DFT results

compound; symmetry; case; functional; electronic density of states near the Fermi level (within about 0.2 eV) [states/eV per atom]; energy relative to the unstrained structure [meV atom⁻¹]; mean in-plane stress (negative in compression) [GPa]
La₃Ru₂Ge₃; C2/m; biaxially strained by +2% in the (010) plane, cell otherwise fixed; r²SCAN; 0.424; 7.643; 2.523